Relaxed structures from a DFT study of these cases:
- C on O's site with added H near the interface of amorphous Al2O3 on amorphous InGaZnO4
- C on O's site near the interface of amorphous Al2O3 on amorphous InGaZnO4

They can include metastable forms and reference structures, such as a clean host or a free molecule. Learned potentials proposed many of the starting structures, and made any amorphous part.

A periodic cell (Al52CGa20HIn20O157Zn20, charge +3), relaxed in r2SCAN:
271
Lattice="11 0 0 0 11 0 0 0 25.6374" pbc="T T T"
Ga 8.33 3.719 0.261
O 7.495 9.517 0.262
O 0.258 9.919 0.288
In 2.536 3.946 0.391
Zn 3.523 0.505 0.639
O 5.708 7.201 0.727
Zn 6.939 0.313 0.765
Ga 5.775 5.301 1.041
In 9.355 9.101 0.996
O 8.964 5.288 1.119
In 10.931 6.146 1.134
In 3.586 7.531 1.073
O 5.822 3.221 1.217
O 1.389 7.706 1.152
O 3.869 5.323 1.36
O 3.034 2.2 1.538
O 9.132 2.588 1.531
Zn 0.02 2.916 1.544
O 3.349 9.801 1.644
O 0.486 0.988 1.798
Zn 1.44 9.599 1.874
O 0.949 4.495 2.1
O 8.757 10.651 2.425
O 5.912 0.437 2.585
O 9.426 7.642 2.551
Ga 5.773 2.286 2.743
O 6.318 5.488 2.897
Zn 8.388 5.865 2.914
Ga 10.348 0.299 3.056
O 4.144 7.544 3.147
Ga 2.506 1.95 3.241
Zn 4.144 4.946 3.26
Zn 9.045 2.889 3.393
O 0.332 9.713 3.536
In 4.227 9.815 3.54
O 0.722 6.716 3.688
O 4.243 2.901 3.767
O 7.235 2.524 3.874
O 9.728 4.583 4.04
Ga 0.835 4.842 3.976
Ga 10.485 8.044 4.021
O 2.839 0.378 4.109
In 7.373 10.738 4.083
O 1.314 2.948 4.207
Zn 2.523 7.199 4.208
In 5.991 7.11 4.29
O 9.966 1.354 4.526
O 2.749 5.29 4.528
O 5.987 9.219 4.451
O 7.976 6.677 5.023
Zn 1.57 10.201 5.023
C 4.301 2.879 5.235
O 2.928 8.835 5.15
O 8.768 9.851 5.398
H 4.498 1.827 5.493
O 5.37 3.701 5.6
Zn 0.227 2.554 5.718
Ga 6.871 2.675 5.665
O 6.868 0.868 5.91
O 10.581 8.002 5.856
In 9.106 5.038 5.962
O 0.54 4.799 6.082
O 5.041 6.671 6.123
In 2.694 3.987 6.239
In 9.679 0.329 6.51
In 8.582 8.102 6.618
O 0.802 10.662 6.752
O 7.588 3.889 6.882
Zn 0.406 6.556 6.877
In 3.982 8.267 6.878
O 9.89 2.393 7.129
O 1.629 2.393 7.188
Zn 2.574 0.718 7.31
Zn 5.588 5.194 7.256
O 4.159 10.413 7.296
O 9.366 6.281 7.609
O 1.819 7.667 7.642
O 6.968 8.747 7.743
In 6.369 10.806 7.654
O 3.99 4.222 7.917
Ga 0.837 9.248 7.97
O 8.43 0.304 8.215
In 8.148 2.469 8.51
O 6.071 1.916 8.571
O 10.159 9.036 8.691
Ga 4.386 2.68 8.819
In 0.273 2.998 8.822
O 4.34 8.249 8.975
O 3.378 1.126 9.135
O 6.249 5.765 9.116
Zn 8.373 5.515 9.182
O 2.047 9.76 9.334
Ga 3.949 10.118 9.262
O 9.34 3.851 9.54
O 0.043 1.073 9.587
Zn 2.343 7.462 9.563
In 6.405 8.108 9.678
O 5.763 10.376 9.745
O 1.661 3.939 10.014
In 9.437 10.934 10.106
Zn 1.729 0.453 10.239
Ga 10.034 7.913 10.208
O 8.322 7.144 10.302
Ga 4.94 5.259 10.398
O 0.544 6.914 10.373
O 4.535 3.442 10.517
Zn 6.186 1.156 10.574
O 8.092 1.519 10.55
O 3.453 6.397 10.658
Ga 2.813 3.116 11.289
O 9.833 9.364 11.373
O 2.211 1.463 11.738
In 1.055 5.323 11.657
In 9.144 2.791 11.836
O 3.423 9.371 11.757
Ga 4.318 7.524 11.939
O 5.961 8.518 11.921
O 5.594 5.954 12.012
Zn 7.656 6.339 12.125
O 5.233 1.197 12.2
O 10.95 3.606 12.275
O 8.166 4.551 12.4
Zn 4.983 10.322 12.482
O 2.77 4.386 12.574
O 10.1 0.982 12.718
Ga 0.915 1.246 13.033
Ga 9.858 9.011 13.204
O 8.356 7.814 13.272
Ga 2.317 9.082 13.282
O 3.332 7.348 13.445
O 0.578 8.264 13.42
Zn 4.352 4.954 13.45
O 0.371 5.642 13.634
Ga 5.921 2.039 13.652
O 7.787 2.172 13.679
Ga 6.735 8.469 13.813
O 1.568 10.732 13.84
O 5.872 3.847 13.949
Al 0.039 3.981 14.116
Al 7.738 4.069 14.056
O 6.249 10.212 14.065
O 0.954 2.473 14.339
Al 0.602 6.986 14.675
O 9.537 9.964 14.712
In 9.305 1.08 14.817
O 9.399 3.719 14.855
O 7.488 5.607 15.01
O 3.169 9.244 15.04
O 5.748 7.625 15.211
O 5.311 1.47 15.336
O 4.158 5.711 15.332
Al 3.677 7.521 15.302
Al 1.994 10.449 15.59
O 2.003 6.767 15.659
O 10.226 7.263 15.71
Al 6.168 10.954 15.676
O 3.081 3.414 15.796
Al 5.854 5.717 15.827
O 0.668 4.273 16.011
Al 1.423 2.518 16.076
Al 2.464 5.058 16.062
Al 8.641 6.52 16.076
O 7.801 0.353 16.216
Al 9.867 9 16.235
O 2.281 1 16.28
O 8.175 8.274 16.349
O 0.565 9.655 16.337
Al 4.603 2.778 16.391
O 10.546 1.868 16.497
Al 9.798 3.557 16.686
O 5.77 4.11 16.735
O 5.538 9.762 16.793
Al 6.523 8.24 16.941
O 8.924 5.138 17.186
O 8.076 2.808 17.268
O 3.956 7.675 17.279
O 6.663 6.406 17.357
Al 7.277 4.322 17.631
O 2.784 10.19 17.705
Al 7.889 1.153 17.79
O 2.511 5.226 17.829
O 4.319 1.957 17.911
Al 4.22 9.31 17.867
O 1.558 2.587 18.034
Al 1.059 9.601 18.041
Al 2.666 1.066 18.125
Al 2.743 6.881 18.336
O 10.157 9.101 18.399
O 10.336 3.519 18.493
Al 10.893 1.781 18.611
Al 1.171 4.303 18.646
O 1.382 7.967 18.562
O 6.479 0.535 18.659
O 9.325 0.803 18.743
O 6.735 8.507 18.722
O 0.879 0.197 18.811
O 0.136 5.75 18.896
Al 9.465 5.057 19.197
Al 7.208 6.794 19.151
Al 10.706 7.443 19.238
O 7.457 4.764 19.333
O 8.953 6.853 19.291
Al 5.121 1.534 19.467
Al 9.482 10.276 19.606
O 4.563 9.355 19.655
Al 6.388 9.98 19.801
O 3.36 0.913 19.88
O 3.469 6.739 19.942
O 1.91 4.229 20.334
O 0.455 1.909 20.421
O 5.962 6.412 20.372
O 5.974 2.826 20.462
O 8.009 10.156 20.503
Al 0.973 0.193 20.692
Al 4.846 7.777 20.75
Al 6.153 4.646 20.792
O 5.586 0.369 20.898
O 9.744 4.731 20.93
O 2.093 9.774 20.863
Al 3.774 10.504 20.946
O 0.097 7.503 20.978
O 10.463 10.318 21.034
Al 2.951 5.479 21.061
Al 1.305 2.989 21.457
O 6.193 8.799 21.497
O 4.386 4.599 21.67
Al 6.588 1.679 21.804
Al 0.036 5.798 21.785
Al 1.665 8.172 21.758
O 3.606 8.204 22.021
O 1.802 6.278 22.138
Al 7.604 9.621 22.137
O 8.253 2.337 22.235
O 7.184 4.852 22.317
Al 8.867 4.17 22.372
O 0.972 0.471 22.518
O 2.687 2.45 22.514
O 0.412 3.961 22.595
Al 10.607 10.222 22.835
O 3.881 10.934 22.77
Al 4.148 3.357 22.908
O 7.042 0.121 23.047
O 9.066 9.07 22.993
O 9.795 5.934 23.099
O 5.597 2.355 23.152
Al 2.454 0.831 23.285
O 0.77 8.857 23.281
Al 4.143 7.921 23.645
Al 6.593 5.766 23.716
O 5.041 6.46 23.723
Al 8.633 1.635 23.84
Al 9.282 7.455 23.758
Al 5.371 10.851 23.755
O 9.981 0.501 24.192
O 9.301 3.52 24.193
O 7.59 7.17 24.238
Al 0.077 3.929 24.28
O 5.341 9.142 24.272
O 4.08 3.501 24.683
O 2.828 8.053 24.794
O 2.127 0.475 24.946
Al 1.041 8.405 25.012
Al 5.698 2.629 25.052
O 6.711 4.606 25.114
O 7.486 1.96 25.195
O 0.976 5.151 25.164
O 10.266 7.666 25.24
Al 6.53 8.226 25.21
O 5.207 0.794 25.291
O 0.599 2.562 25.294
Al 0.431 0.73 25.47

A periodic cell (Al52CGa20HIn20O157Zn20, charge +3), relaxed in r2SCAN:
271
Lattice="11 0 0 0 11 0 0 0 25.6374" pbc="T T T"
O 0.307 10.093 0.145
Ga 8.338 3.641 0.197
O 7.583 9.513 0.245
In 2.613 3.992 0.495
Zn 3.633 0.416 0.645
Zn 6.943 0.284 0.7
O 5.716 7.209 0.693
O 9.07 5.172 1.044
In 9.438 9.15 1.03
Ga 5.712 5.309 1.07
In 10.977 6.112 1.079
In 3.58 7.541 1.063
O 1.356 7.771 1.082
O 5.811 3.213 1.19
O 3.852 5.421 1.304
Zn 10.89 2.685 1.494
O 9.008 2.512 1.579
O 3.286 9.789 1.645
Zn 1.391 9.748 1.785
O 3.457 2.138 1.917
O 0.997 4.231 2.055
O 5.732 0.191 2.301
O 0.728 1.009 2.306
Ga 5.361 1.995 2.442
O 9.594 7.462 2.43
O 8.869 10.592 2.543
O 6.461 5.575 2.848
Zn 8.477 5.679 2.847
O 4.394 7.649 3.097
Ga 2.192 1.721 3.188
Ga 10.394 0.222 3.356
Zn 8.641 2.786 3.424
O 1.091 6.6 3.486
O 0.398 9.603 3.496
In 4.308 9.776 3.468
O 6.806 2.084 3.708
Ga 1.33 4.77 3.824
Ga 10.711 7.798 3.832
Zn 5.087 4.875 4.048
O 3.069 0.413 4.198
O 9.309 4.406 4.214
Zn 2.918 7.011 4.2
In 7.472 10.903 4.219
In 6.186 7.381 4.317
O 1.517 2.906 4.375
O 3.232 5.039 4.362
O 6.057 9.437 4.531
O 9.846 1.45 4.597
O 4.238 2.266 5.024
O 8.057 6.928 5.038
O 3.011 8.735 5.109
Zn 1.29 9.491 5.292
C 3.678 0.974 5.392
Ga 6.094 2.446 5.429
O 6.301 4.241 5.432
H 4.511 0.316 5.624
Zn 10.908 3.044 5.62
O 10.823 8.028 5.631
O 8.866 10.029 5.6
O 0.874 4.904 5.736
In 8.38 5.017 5.965
O 5.064 6.658 6.021
O 6.895 0.971 6.077
In 2.756 3.78 6.071
In 9.77 0.53 6.727
Zn 0.431 6.479 6.742
In 8.838 8.203 6.692
O 0.811 10.639 6.783
In 3.994 8.168 6.945
Zn 2.452 0.904 7.005
O 1.412 2.585 7.149
O 9.677 2.636 7.104
Zn 5.655 5.257 7.366
O 9.55 6.214 7.366
O 4.461 10.161 7.36
O 4.199 3.904 7.514
O 1.815 7.659 7.607
In 6.509 10.704 7.748
O 7.464 4.432 7.764
O 7.107 8.661 7.814
Ga 0.861 9.25 8.052
O 8.474 0.361 8.391
O 10.139 8.844 8.496
O 6.032 1.788 8.645
In 8.036 2.548 8.565
Ga 4.37 2.564 8.736
In 0.241 3.075 8.822
O 3.28 1.054 8.911
Zn 8.605 5.492 9.01
O 4.204 8.188 9.095
O 5.805 5.984 9.219
Ga 3.946 10.101 9.185
O 0.009 1.036 9.328
O 2.024 9.719 9.412
Zn 2.282 7.51 9.606
O 9.449 3.822 9.677
In 6.319 8.036 9.665
O 5.716 10.301 9.874
O 1.665 3.96 10.031
Zn 1.689 0.522 10.063
Ga 9.95 7.89 10.108
O 8.288 7.012 10.211
In 9.45 0.182 10.391
O 4.421 3.434 10.392
O 0.471 6.926 10.375
Ga 4.713 5.272 10.479
Zn 6.139 1.135 10.585
O 7.98 1.695 10.625
O 3.188 6.357 10.844
Ga 2.777 3.081 11.272
O 9.727 9.331 11.27
O 2.186 1.411 11.649
In 9.163 2.995 11.749
In 1.155 5.379 11.666
O 3.414 9.341 11.825
Zn 7.551 6.357 12.039
Ga 4.231 7.51 12.012
O 5.925 8.428 11.993
O 5.45 5.904 12.083
O 5.213 1.199 12.233
O 0.008 3.623 12.312
O 10.115 0.979 12.353
Zn 5.011 10.299 12.415
O 8.149 4.633 12.471
O 2.772 4.246 12.651
Ga 0.873 1.241 12.92
Ga 9.809 8.965 13.09
O 8.324 7.79 13.256
Ga 2.278 9.109 13.29
O 0.536 8.281 13.406
Zn 4.347 4.865 13.494
O 3.231 7.35 13.514
O 0.442 5.637 13.649
Ga 5.983 2.001 13.657
O 7.855 2.183 13.704
Ga 6.703 8.454 13.811
O 1.504 10.757 13.817
O 5.891 3.801 14.006
Al 0.019 3.991 14.118
Al 7.729 4.094 14.096
O 6.267 10.213 14.07
O 0.652 2.304 14.38
O 9.515 10.035 14.551
Al 0.608 7.005 14.658
In 9.353 1.147 14.822
O 9.383 3.79 14.901
O 7.444 5.623 15.054
O 3.082 9.261 15.082
O 5.712 7.639 15.238
O 4.119 5.714 15.347
Al 3.618 7.536 15.322
O 5.35 1.473 15.352
O 10.187 7.302 15.637
Al 1.903 10.477 15.564
O 3.04 3.393 15.743
O 1.953 6.781 15.727
Al 6.204 10.958 15.676
Al 5.812 5.757 15.854
O 0.668 4.254 15.98
Al 2.445 5.053 16.047
Al 9.799 9.049 16.042
Al 1.36 2.513 16.073
Al 8.626 6.542 16.063
O 7.85 0.351 16.227
O 2.215 1.008 16.276
Al 4.595 2.798 16.345
O 8.151 8.315 16.317
O 0.446 9.728 16.338
O 10.496 1.899 16.593
Al 9.759 3.597 16.721
O 5.726 4.148 16.77
O 5.519 9.794 16.797
Al 6.497 8.267 16.939
O 8.918 5.191 17.213
O 8.047 2.859 17.28
O 3.938 7.699 17.274
O 6.653 6.439 17.383
Al 7.25 4.381 17.643
O 2.714 10.21 17.715
Al 7.898 1.193 17.783
O 2.495 5.226 17.818
Al 4.165 9.348 17.828
O 4.277 1.967 17.856
Al 0.971 9.627 18.04
Al 2.634 1.083 18.104
O 1.532 2.606 18.051
Al 2.702 6.899 18.297
O 10.324 3.558 18.532
O 10.171 9.134 18.53
O 6.47 0.579 18.63
Al 10.868 1.814 18.616
Al 1.154 4.334 18.648
O 1.366 8.001 18.55
O 6.745 8.552 18.715
O 0.844 0.23 18.841
O 9.297 0.863 18.802
O 0.125 5.785 18.913
Al 9.455 5.093 19.242
Al 7.211 6.843 19.159
Al 10.698 7.483 19.268
Al 5.091 1.578 19.396
O 7.456 4.806 19.351
O 8.947 6.882 19.353
O 4.542 9.402 19.622
Al 9.475 10.328 19.64
O 3.356 0.943 19.849
Al 6.382 10.029 19.76
O 3.44 6.781 19.91
O 1.91 4.271 20.32
O 5.906 2.904 20.375
O 5.94 6.465 20.355
O 0.475 1.917 20.511
O 7.993 10.177 20.506
Al 0.969 0.228 20.699
Al 4.81 7.817 20.71
Al 6.128 4.71 20.773
O 5.59 0.436 20.865
Al 3.795 10.552 20.912
O 9.757 4.725 20.973
Al 2.945 5.528 21.041
O 0.123 7.528 20.994
O 2.092 9.876 20.968
O 10.463 10.405 21.075
Al 1.339 3.053 21.455
O 6.131 8.854 21.474
Al 6.507 1.802 21.696
O 4.366 4.642 21.653
Al 0.051 5.81 21.824
Al 1.679 8.177 21.778
O 3.595 8.211 22.01
Al 7.569 9.592 22.104
O 8.176 2.334 22.168
O 1.818 6.297 22.153
O 7.162 4.875 22.298
O 2.729 2.43 22.432
Al 8.823 4.148 22.381
O 0.497 3.994 22.632
O 3.942 10.92 22.734
Al 10.502 10.096 22.802
O 0.938 0.454 22.875
Al 4.122 3.417 22.902
O 9.016 8.974 22.909
O 7.071 0.106 23.063
O 5.587 2.433 23.103
O 9.84 5.96 23.127
Al 2.589 0.865 23.279
O 0.737 8.826 23.262
Al 4.162 7.917 23.63
Al 8.389 1.394 23.682
Al 6.574 5.752 23.73
O 5.018 6.435 23.684
Al 5.399 10.821 23.739
Al 9.266 7.433 23.784
O 9.781 0.364 24.003
O 9.265 3.59 24.128
Al 0.036 3.892 24.285
O 7.585 7.136 24.255
O 5.391 9.126 24.257
O 4.02 3.461 24.684
Al 0.468 0.69 24.772
O 2.846 8.123 24.765
O 2.295 0.696 24.975
Al 5.706 2.683 25.011
Al 1.052 8.444 24.991
O 7.472 1.94 25.129
O 6.671 4.571 25.103
O 5.22 0.82 25.209
O 0.399 2.42 25.246
O 0.998 5.053 25.193
O 10.261 7.739 25.237
Al 6.576 8.229 25.231

A periodic cell (Al52CGa20HIn20O157Zn20, charge +4, net moment 1 μB), relaxed in r2SCAN:
271
Lattice="11 0 0 0 11 0 0 0 25.6374" pbc="T T T"
O 0.27 10.076 0.143
Ga 8.335 3.615 0.224
O 7.497 9.502 0.315
In 2.478 3.869 0.412
Zn 3.533 0.532 0.64
O 5.63 7.167 0.729
Zn 6.898 0.3 0.792
Ga 5.624 5.243 0.963
In 9.416 9.156 0.985
O 8.913 5.182 1.15
In 10.902 6.105 1.135
In 3.494 7.544 1.088
O 1.309 7.803 1.132
O 5.751 3.151 1.196
O 3.727 5.308 1.344
Zn 0.008 2.46 1.409
O 2.961 2.158 1.569
O 9.095 2.485 1.569
O 3.359 9.829 1.656
Zn 1.409 9.814 1.799
O 0.814 4.205 1.989
O 0.725 0.863 2.382
O 9.529 7.54 2.4
O 8.902 10.496 2.587
O 6.138 0.479 2.652
Zn 8.161 5.893 2.725
Ga 5.961 2.32 2.766
O 6.074 5.382 2.823
O 4.092 7.539 3.141
Ga 2.297 1.694 3.204
Zn 4.136 4.815 3.228
Ga 10.41 0.084 3.415
Zn 9.175 2.896 3.415
O 0.828 6.504 3.516
In 4.237 9.739 3.561
O 4.319 2.791 3.728
O 0.416 9.478 3.655
Ga 0.969 4.639 3.773
O 7.321 2.829 3.925
Ga 10.551 7.794 3.92
O 2.925 0.281 4.219
In 7.468 10.611 4.194
In 5.915 7.025 4.255
Zn 2.54 7.103 4.27
O 1.538 2.917 4.372
O 6.021 9.141 4.43
O 10.164 4.224 4.489
O 2.779 5.182 4.585
O 7.912 6.428 4.576
O 9.933 1.297 4.685
C 4.38 2.688 5.088
Zn 1.662 10.063 5.092
O 3.004 8.698 5.236
H 4.257 1.66 5.445
O 8.917 9.851 5.59
Zn 0.125 2.669 5.679
Ga 6.955 2.68 5.707
O 5.276 3.471 5.658
O 10.347 7.388 5.689
O 6.922 0.864 5.903
In 9.025 5.247 5.892
O 5.117 6.609 6.158
In 2.659 4.003 6.349
In 9.798 0.382 6.737
O 0.837 10.564 6.764
O 7.51 4.003 6.886
In 4.133 8.249 6.947
In 8.776 8.255 6.927
O 0.739 4.688 7.006
O 1.72 2.26 7.088
Zn 0.375 6.523 7.149
O 9.835 2.472 7.15
Zn 2.697 0.663 7.254
Zn 5.719 5.187 7.33
O 4.22 10.381 7.357
O 9.175 6.287 7.678
O 1.864 7.684 7.68
In 6.418 10.852 7.719
O 6.933 8.763 7.763
O 4.07 4.209 7.878
Ga 0.955 9.271 8.075
O 8.469 0.298 8.374
O 6.112 1.935 8.543
In 8.185 2.524 8.542
O 10.219 8.843 8.535
In 0.338 3.245 8.649
Ga 4.432 2.688 8.815
O 3.446 1.146 9.139
O 4.347 8.244 9.062
O 6.253 5.794 9.194
Zn 8.304 5.532 9.27
O 0.012 1.214 9.37
O 2.045 9.867 9.427
Ga 3.941 10.114 9.388
Zn 2.381 7.326 9.536
O 9.355 3.928 9.604
In 6.43 8.192 9.743
O 5.77 10.403 9.81
O 1.705 3.968 10.046
Zn 1.693 0.705 10.062
Ga 10.047 7.93 10.193
O 8.319 7.21 10.338
In 9.526 0.216 10.404
O 0.548 6.904 10.364
O 4.583 3.453 10.522
Ga 4.973 5.269 10.461
Zn 6.168 1.21 10.587
O 8.021 1.704 10.585
O 3.454 6.362 10.724
Ga 2.86 3.145 11.293
O 9.873 9.394 11.313
O 2.243 1.489 11.694
In 9.175 3.002 11.737
In 1.112 5.348 11.687
O 3.489 9.394 11.731
Ga 4.337 7.543 11.964
O 5.994 8.525 11.974
O 5.598 5.976 12.075
O 5.247 1.226 12.231
Zn 7.651 6.439 12.158
O 0.01 3.621 12.323
O 10.13 1.001 12.367
O 8.207 4.672 12.45
Zn 5.019 10.351 12.503
O 2.786 4.355 12.639
Ga 0.895 1.288 12.916
Ga 2.322 9.129 13.226
Ga 9.885 9.064 13.157
O 8.39 7.887 13.296
O 3.298 7.397 13.434
O 0.584 8.301 13.396
Zn 4.386 4.935 13.466
O 0.362 5.672 13.642
Ga 6.006 2.044 13.653
O 7.878 2.215 13.665
O 1.541 10.773 13.757
Ga 6.768 8.522 13.855
O 5.92 3.85 13.957
Al 0.014 4.011 14.144
Al 7.755 4.127 14.075
O 6.285 10.265 14.085
O 0.657 2.324 14.386
O 9.564 10.076 14.64
Al 0.597 7.035 14.659
In 9.362 1.18 14.837
O 9.379 3.79 14.911
O 7.476 5.671 15.016
O 3.142 9.298 15.014
O 5.731 7.674 15.214
O 5.358 1.516 15.336
O 4.149 5.749 15.31
Al 3.65 7.568 15.28
Al 1.949 10.504 15.507
Al 6.204 0.005 15.696
O 3.055 3.424 15.723
O 1.99 6.802 15.655
O 10.219 7.335 15.692
Al 5.841 5.787 15.826
O 0.686 4.282 15.958
Al 2.463 5.082 16.021
Al 1.378 2.534 16.071
Al 8.644 6.576 16.064
O 7.847 0.401 16.224
O 2.246 1.028 16.248
Al 9.843 9.078 16.179
Al 4.602 2.832 16.337
O 8.154 8.342 16.295
O 0.537 9.728 16.298
O 10.507 1.917 16.594
Al 9.752 3.604 16.733
O 5.747 4.176 16.728
O 5.532 9.811 16.788
Al 6.514 8.289 16.932
O 8.919 5.207 17.202
O 8.049 2.882 17.295
O 3.936 7.719 17.252
O 6.662 6.46 17.36
Al 7.25 4.407 17.634
O 2.763 10.243 17.706
Al 7.899 1.218 17.788
O 4.299 2.005 17.847
O 2.495 5.254 17.792
Al 4.191 9.356 17.828
O 1.548 2.618 18.032
Al 1.036 9.657 17.997
Al 2.662 1.106 18.088
Al 2.71 6.918 18.292
O 10.136 9.147 18.362
O 10.337 3.57 18.521
O 1.368 8.028 18.533
O 6.471 0.586 18.614
Al 10.88 1.818 18.612
Al 1.162 4.346 18.632
O 6.747 8.563 18.705
O 0.853 0.226 18.824
O 9.302 0.864 18.786
O 0.13 5.797 18.89
Al 9.457 5.108 19.223
Al 7.209 6.852 19.154
Al 10.705 7.493 19.222
O 7.448 4.837 19.338
O 8.953 6.907 19.322
Al 5.108 1.596 19.387
O 4.549 9.402 19.62
Al 9.462 10.304 19.573
O 3.383 0.961 19.829
Al 6.384 10.037 19.754
O 3.431 6.782 19.905
O 1.903 4.265 20.306
O 5.919 2.917 20.376
O 5.933 6.475 20.35
O 0.464 1.91 20.478
O 8 10.159 20.489
Al 0.952 0.214 20.7
Al 4.797 7.818 20.718
Al 6.124 4.721 20.77
O 5.614 0.446 20.851
O 9.735 4.728 20.946
O 2.114 9.875 20.948
Al 3.81 10.568 20.885
Al 2.934 5.522 21.037
O 0.119 7.544 20.956
O 10.465 10.323 20.998
Al 1.316 3.046 21.439
O 6.115 8.853 21.473
Al 6.503 1.814 21.699
O 4.358 4.636 21.652
Al 0.022 5.822 21.787
Al 1.678 8.172 21.764
O 3.58 8.168 22.024
O 1.784 6.285 22.133
Al 7.555 9.578 22.09
O 8.167 2.325 22.212
O 7.152 4.872 22.297
O 2.71 2.422 22.422
Al 8.83 4.173 22.394
O 0.444 3.979 22.606
Al 10.475 10.04 22.734
O 3.965 10.907 22.701
O 0.909 0.446 22.752
Al 4.117 3.398 22.898
O 8.992 8.935 22.888
O 7.054 0.057 23.091
O 5.567 2.386 23.115
O 9.784 5.958 23.073
Al 2.569 0.815 23.195
O 0.729 8.822 23.254
Al 4.122 7.87 23.65
Al 8.346 1.323 23.69
Al 6.555 5.729 23.732
O 4.992 6.396 23.728
Al 9.223 7.407 23.785
Al 5.375 10.781 23.77
O 9.773 0.315 23.949
O 9.245 3.652 24.177
Al 0.011 3.883 24.265
O 7.551 7.118 24.303
O 5.338 9.085 24.279
Al 0.46 0.625 24.683
O 4.019 3.462 24.674
O 2.793 8.042 24.777
O 2.261 0.516 24.859
Al 5.674 2.62 25.031
Al 1.013 8.423 25
O 0.439 2.368 25.142
O 6.632 4.533 25.095
O 7.475 1.917 25.154
O 0.918 5.064 25.189
O 10.24 7.7 25.223
O 5.216 0.765 25.266
Al 6.515 8.204 25.272
